{"formula": "first intermediate in the aqueous cleavage of the Ti-N bond of Ti(OOH)(OH)2-NHTi(OH)3 (a cluster model of titanium nitride in peroxide) by HO2⁻ (keeping its O-O bond)", "case": "3 further explicit waters, etchant at 1 mol/L, a path on which the metal first binds the new group; at this point: with the bond whole and a new group other than water on the metal", "xc": "ωB97M-V/SMD//B3LYP-D4", "WBI of the Ti–N bond to the leaving group": 0.50}